Formula  Case  Method  Remark  Result
freestanding HfO2 membrane with (101) faces and 5 cation layers, derived from the tetragonal P42/nmc polymorph  3 adsorbed HCl per face per 45 Å² surface unit cell, indices based on a 3.6 × 3.6 × 5.2 Å unit cell  r²SCAN+rVV10  not checked against measurements; it may have no barrier to the lower form; only metastable  effective coordination number in cation layer 1 (counted from the surface, mean of both faces) 5.9; effective coordination number in cation layer 2 (counted from the surface, mean of both faces) 6.3; effective coordination number in cation layer 3 (counted from the surface, mean of both faces) 6.5
Pca2_1 Hf0.5Zr0.5O2 (111) slab in vacuum (5 cation layers)  P ∥ c, alternating Hf/Zr planes, 1 HCl(ads)/45 Å² on each face  r²SCAN+rVV10  not checked against measurements  effective coordination number in cation layer 1 (counted from the polarization's positive face) 5.9; effective coordination number in cation layer 2 (counted from the polarization's positive face) 6.7; effective coordination number in cation layer 3 (counted from the polarization's positive face) 6.6; effective coordination number in cation layer 4 (counted from the polarization's positive face) 6.5; effective coordination number in cation layer 5 (counted from the polarization's positive face) 6.0
a free-standing (001) film of 6 cation layers cut from antipolar orthorhombic (Pbca) ZrO2  indexed on a 10.1 × 5.3 × 5.1 Å cell, in-plane lattice relaxed, with areas as cut, bare  r²SCAN+rVV10  not checked against measurements  effective coordination number in cation layer 1 (counted from the surface, mean of both faces) 5.0; effective coordination number in cation layer 2 (counted from the surface, mean of both faces) 6.7; effective coordination number in cation layer 3 (counted from the surface, mean of both faces) 6.8
substrate-free brookite-type TiO2 film ((001) orientation, 6 cation layers)  orientation given for a 9.2 × 5.4 × 5.1 Å bulk cell, uncapped film at its equilibrium in-plane lattice constants, areas referred to the as-cut film  r²SCAN+rVV10  not checked against measurements  effective coordination number in cation layer 1 (counted from the surface, mean of both faces) 4.2; effective coordination number in cation layer 2 (counted from the surface, mean of both faces) 5.0; effective coordination number in cation layer 3 (counted from the surface, mean of both faces) 5.7
10-cation-layer free-standing (110) slab of NaCl-type MgO (Fm-3m)  2×2 slab, coverage of 1 H2O per 50 Å² on each face  r²SCAN+rVV10  not checked against measurements  effective coordination number in cation layer 1 (counted from the surface, mean of both faces) 4.2; effective coordination number in cation layer 2 (counted from the surface, mean of both faces) 5.9; effective coordination number in cation layer 3 (counted from the surface, mean of both faces) 6.0; effective coordination number in cation layer 4 (counted from the surface, mean of both faces) 6.0; effective coordination number in cation layer 5 (counted from the surface, mean of both faces) 6.0
freestanding (11-20)-oriented α-Al2O3 (corundum structure, R-3c) film 6 cation layers thick  5 adsorbed H2O per face per 36 Å² surface unit cell, indices based on a 4.8 × 4.8 × 13.0 Å unit cell  r²SCAN+rVV10  not checked against measurements  effective coordination number in cation layer 1 (counted from the surface, mean of both faces) 5.8; effective coordination number in cation layer 2 (counted from the surface, mean of both faces) 5.8; effective coordination number in cation layer 3 (counted from the surface, mean of both faces) 5.8